Simulation summary

In on Al's site near the interface of amorphous Al2O3 on bixbyite In2O3(001), 0.9 Å into the amorphous Al2O3 from interface 1, at a site bonded to 4 O by TASK (remark: one site in one model; shallow levels aren't counted) => most stable charge state from the valence-band maximum to the conduction-band minimum of bixbyite In2O3 0.00 e